{"formula": "zinc-blende InP", "sg": "F-43m", "case": "O on P's site next to a vacancy of In, charge -1, spin 1/2, about Cs symmetry, nucleus: In with 4 P at 2.53 to 2.60 Å, 6.36 Å from the atom with the most spin, mean of 2 alike", "xc": "PBEsol on HSE06 geometries", "remark": "the isotropic part lacks core polarization", "¹¹⁵In isotropic hyperfine constant [MHz]": 36.3, "¹¹⁵In anisotropic HF coupling A_aniso (A∥ = A_iso + 2A_aniso) [MHz]": 5.83}
{"formula": "bixbyite diindium trioxide", "case": "Ag incorporated on the In sublattice (Ag_In), charge -1, spin 1/2, on the In site with 6 O at a mean 2.19 Å, about C2 symmetry, nucleus: In with 6 O at 2.14 to 2.24 Å, 3.77 Å from the atom with the most spin, mean of 2 alike", "xc": "PBEsol on HSE06 geometries", "remark": "the isotropic part lacks core polarization", "¹¹⁵In isotropic hyperfine constant [MHz]": -4.89, "¹¹⁵In anisotropic HF coupling A_aniso (A∥ = A_iso + 2A_aniso) [MHz]": 2.00}